DFT results

PBEsol+D3(BJ) run on NaS2 [I-42d, no. 122], neutral missing Na atom (4-fold site), supercell of 24 atoms, under sodium-rich conditions (remark: doubtful: it includes the strain energy of another functional's geometry) finished: E_f = 3.11 eV
r2SCAN meta-GGA run on Mg2BiSb3O12 [Cmm2, no. 35], neutral missing O atom (site 2 of 6), pure-element reservoirs, 36-atom supercell finished: E_f = 3.97 eV
DFT (PBE) run on cubic SrTiO3 [Pm-3m, no. 221], neutral Ti on the Sr site, pure-element reservoirs, 40-atom supercell finished: E_f = 4.76 eV
r2SCAN meta-GGA run on beta-Si3N4, neutral missing N atom (site 2 of 2), supercell of 28 atoms, under nitrogen-rich conditions finished: E_f = 6.09 eV
r2SCAN meta-GGA run on KInS2 [R-3m, no. 166], neutral In on the K site, pure-element reservoirs, 28-atom supercell finished: E_f = 2.04 eV
r²SCAN+D3(BJ)-ATM run on KLi4NbO5 [P-1, no. 2], neutral missing O atom (site 3 of 5), pure-element reservoirs, 44-atom supercell (remark: doubtful: it includes the strain energy of another functional's geometry) finished: E_f = 6.90 eV
DFT-LDA run on C54-TiSi2, neutral missing Ti atom, supercell of 36 atoms, under silicon-rich conditions (remark: doubtful: it includes the strain energy of another functional's geometry) finished: E_f = 2.38 eV
DFT (PBEsol) run on SrCaTi2O6 [I-42m], neutral Ca vacancy, 40-atom cell, from the pure elements finished: E_f = 8.87 eV
PW91 run on SnSi2CGe2 [P3m1, no. 156], neutral Si on the Ge site (next to 4 Si), pure-element reservoirs, 24-atom supercell (remark: doubtful: it includes the strain energy of another functional's geometry) finished: E_f = -0.16 eV
PBE+SOC run on IrCuAl4 [I422, no. 97], neutral missing Cu atom, pure-element reservoirs, 24-atom supercell finished: E_f = 1.01 eV
DFT (PBEsol) run on Ti2CN [P-1, no. 2], neutral missing Ti atom (next to 4 C and 2 N), pure-element reservoirs, 32-atom supercell finished: E_f = 6.60 eV
MACE-MPA-0 (machine-learned potential) run on ordered Si0.5Ge0.5 [P1, no. 1], neutral missing Si atom (site 3 of 4), supercell of 32 atoms, under germanium-rich conditions finished: E_f = 1.77 eV
LAK run on SnGe2SSe2 [P3m1, no. 156], neutral Sn on the Ge site (next to 3 S and 3 Se), pure-element reservoirs, 24-atom supercell (remark: doubtful: it includes the strain energy of another functional's geometry) finished: E_f = -0.01 eV
SevenNet-0 (machine-learned potential) run on tetragonal Zr2Fe, neutral missing Fe atom, supercell of 24 atoms, under zirconium-rich conditions finished: E_f = 0.83 eV
DFT-LDA run on MgSn3O4 [I4mm, no. 107], neutral Mg on the Sn site (site 2 of 2), pure-element reservoirs, 32-atom supercell (remark: doubtful: it includes the strain energy of another functional's geometry) finished: E_f = -1.84 eV
DFT (PBEsol) run on Ge2Si [C2/m], neutral Ge vacancy (site 3 of 4), 36-atom cell, Si-rich finished: E_f = 2.60 eV
DFT-LDA run on ordered MoSSe0.75Te0.25 [P3m1, no. 156], neutral missing Mo atom (site 3 of 4), pure-element reservoirs, 36-atom supercell (remark: doubtful: it includes the strain energy of another functional's geometry) finished: E_f = 5.87 eV
WC run on In4Al2P3Sb3 [P3m1, no. 156], neutral missing P atom (site 2 of 3), pure-element reservoirs, 36-atom supercell (remark: doubtful: it includes the strain energy of another functional's geometry) finished: E_f = 2.50 eV
LAK run on TiSn3S7Se [Cm, no. 8], neutral native S interstitial, pure-element reservoirs, 24-atom supercell (remark: doubtful: it includes the strain energy of another functional's geometry) finished: E_f = 1.09 eV
PET-OMat-S+D3(BJ) (machine-learned potential) run on ScSb3Te6 [Cm], neutral Te vacancy (site 4 of 6), 30-atom cell, from the pure elements finished: E_f = 1.36 eV
DFT-LDA run on AlB3N4 [Pm, no. 6], neutral missing Al atom, pure-element reservoirs, 32-atom supercell (remark: doubtful: it includes the strain energy of another functional's geometry) finished: E_f = 5.36 eV
r²SCAN+D3(BJ) run on In3GaSe3S [P3m1], neutral In vacancy (next to 1 In and 3 Se), 32-atom cell, from the pure elements finished: E_f = 3.24 eV
DFT (PBEsol) run on NaI [Fm-3m], neutral I interstitial, 32-atom cell, Na-rich finished: E_f = 4.55 eV
DFT (PBEsol) run on Hf4Al2CN [P-3m1, no. 164], neutral missing N atom, pure-element reservoirs, 32-atom supercell finished: E_f = 4.94 eV
PW91 run on B1 ZnO, neutral native O interstitial, supercell of 32 atoms, under oxygen-rich conditions (remark: doubtful: it includes the strain energy of another functional's geometry) finished: E_f = 1.68 eV
SevenNet-l3i5 (machine-learned potential) run on ordered Hf0.8Ti0.2N [I4/mmm, no. 139], neutral missing Hf atom (site 2 of 2), pure-element reservoirs, 50-atom supercell finished: E_f = 2.37 eV
MACE-MPA-0 (machine-learned potential) run on ZnGa2S2Se2 [Cmm2, no. 35], neutral interstitial H, pure-element reservoirs, 28-atom supercell finished: E_f = 0.31 eV
PET-OMat-S (machine-learned potential) run on PtFe [C2/m, no. 12], neutral missing Pt atom, supercell of 32 atoms, under iron-rich conditions finished: E_f = 1.75 eV
PET-OMat-S (machine-learned potential) run on SiGe3S4Se4 [P1], neutral Ge vacancy (site 2 of 3), 36-atom cell, from the pure elements finished: E_f = 2.85 eV
DFT (PBEsol) run on YAlO3 [Imma, no. 74], neutral missing O atom (5-fold site), pure-element reservoirs, 40-atom supercell finished: E_f = 6.59 eV
DFT-LDA run on BeGePAs [R3m, no. 160], neutral missing As atom, pure-element reservoirs, 28-atom supercell (remark: doubtful: it includes the strain energy of another functional's geometry) finished: E_f = 2.15 eV
PBE+D4 run on ordered ZnSe0.5S0.25Te0.25 [Pm, no. 6], neutral native S interstitial, pure-element reservoirs, 32-atom supercell (remark: doubtful: it includes the strain energy of another functional's geometry) finished: E_f = 1.32 eV